First-principles data

1. adsorbed palladium cluster of 5 atoms on clean GaN(101̄0), most stable 3D or vertical isomer: r2SCAN+rVV10 shortest Pd-Pd bond length in the cluster 2.53 Å, minimum distance to surface N atoms 2.18 Å, Σq_Bader over the cluster atoms -0.02 e, cluster-projected net spin moment, Hirshfeld scheme 0.1 Bohr magnetons, metal–support adhesion energy of the whole cluster, with the free cluster held in its adsorbed shape (positive if bound) 7.92 eV
2. 3-atom Pd cluster on bare NiSi(010), in the setting Pnma, whose b is the shortest axis, lowest-energy isomer located, incl. any surface reaction: r2SCAN+rVV10 (remark: may include a change of the surface itself; it reacts with the surface, and a lower structure may well be missing; the thin slab distorts; the surface is metastable, as it has a lower form) shortest Pd-Pd bond length in the cluster 2.77 Å, minimum distance to surface Si atoms 2.36 Å, Σq_Bader over the cluster atoms -1.55 e, cluster-projected net spin moment, Hirshfeld scheme 0.0 Bohr magnetons, metal–support adhesion energy of the whole cluster, with the free cluster held in its adsorbed shape (positive if bound) 13.96 eV